LaNiO3 (space group R-3c), V substituting for La, 1 in 8 by LDA (remark: doubtful) => density of states N(E) averaged over approximately E$_{F}$ ± 0.4 eV 0.434 states/eV per atom, total spin magnetic moment of the cell 0.000 Bohr magnetons, maximum local spin moment 0.000 Bohr magnetons
NbV$_{2}$Ga$_{2}$ (space group C2/m), neutral vanadium-site vacancy ($\mathrm{v_{V}}$), 30-atom cell by r2SCAN => density of states N(E) averaged over approximately E$_{F}$ ± 0.4 eV 0.650 states/eV per atom
SrRu2GeAs (space group I4mm), neutral Sr interstitial, 25-atom cell by r2SCAN+SOC => density of states N(E) averaged over approximately E$_{F}$ ± 0.4 eV 0.386 states/eV per atom
TiMo$_{3}$Ga$_{2}$C$_{2}$ (space group P3m1), molybdenum-site manganese ($\mathrm{Mn_{Mo}}$) (site 2 of 3), 1 in 12 by HSE06 => density of states N(E) averaged over approximately E$_{F}$ ± 0.4 eV 0.314 states/eV per atom, spin polarisation of the electronic states near the Fermi level -10.27 %, total spin magnetic moment of the cell 3.505 Bohr magnetons, maximum local spin moment 3.653 Bohr magnetons
Sr3AuSn3 (space group P-1) by EV93 => density of states N(E) averaged over approximately E$_{F}$ ± 0.4 eV 0.312 states/eV per atom
TiSn2PtSe8 (space group P2/m), neutral Se vacancy (next to 2 Sn and 1 Ti), 24-atom cell by rev-vdW-DF2 => density of states N(E) averaged over approximately E$_{F}$ ± 0.4 eV 0.243 states/eV per atom
W4Rh5Zn (space group P4/mmm), Ag substituting for Rh (site 2 of 3), 20% Ag by r2SCAN => density of states N(E) averaged over approximately E$_{F}$ ± 0.4 eV 0.557 states/eV per atom
TiHf$_{5}$NbC$_{7}$ (space group Cm) by r2SCAN => density of states N(E) averaged over approximately E$_{F}$ ± 0.4 eV 0.183 states/eV per atom